Computed values

Formula  Space group  Functional  Magnetic moment [μB/atom]
Ni$_2$PtFeMn$_2$  P4mm, #99  mBEEF  2.1